formula  space group  theory  result
h-ScFeO₃  -  r²SCAN+U  total magnetic moment per atom 0.0 Bohr magnetons per atom
AlCrO4H2  P-3m1  r²SCAN+rVV10  formation energy per atom -2.2 eV atom⁻¹
RhNa₂H₇  Cmcm  r2SCAN  total magnetic moment per atom 0.0 Bohr magnetons per atom
FeLa₃O₅  Cm  r²SCAN+U  highest magnetic moment on any atom 2.69 μ_B; magnetization 0.00 T; min(E_non-FM) − EFM -9 meV per magnetic atom
Ta₂BaCsS₆  P2₁/m  r2SCAN  average volume per atom 26 Å^3/atom
CuAgK₂F₆  C2/m  r2SCAN  theoretical density 4.15 g/cc; signed distance to the hull of all other phases (positive above) -26 meV atom⁻¹; cohesive energy 3.62 eV atom⁻¹
NiMn₂B₂O₆  P2₁2₁2  r²SCAN+U  signed distance to the hull of all other phases (positive above) 28 meV atom⁻¹
Co₂SrBaO₅  Pmmm  r²SCAN linear response, mean field  molecular-field Néel point from a linear-response calculation 1018 K
LaK₃F₆  P2₁/c  PBE  theoretical density 2.94 g/cc; signed distance to the hull of all other phases (positive above) 18 meV atom⁻¹; cohesive energy 4.68 eV atom⁻¹
AlY₂Ge₂  P4/mbm  PBE  average volume per atom 21 Å^3/atom
Sn₂PbIF₅  Cm  PBE  total magnetic moment per atom 0.0 Bohr magnetons per atom
U₂CAs  R3̄m  r2SCAN  theoretical density 11.56 g/cc; signed distance to the hull of all other phases (positive above) 115 meV atom⁻¹; cohesive energy 5.97 eV atom⁻¹; DOS(EF) 0.47 per eV per atom